Calculated properties

HSE06 predicts that a magnesium atom occupying a silicon lattice site next to a native carbon interstitial in 4H-SiC (4H polytype, charge -1, spin 1/2, on the quasi-cubic site of Si, about Cs symmetry, nucleus: Si with 5 C at 1.85 to 1.95 Å, 1.95 Å from the atom with the most spin) (remark: the isotropic part lacks core polarization) has an isotropic ²⁹Si hyperfine coupling a of 35.6 MHz and an axial ²⁹Si hyperfine coupling b (A∥ = a + 2b) of -2.24 MHz.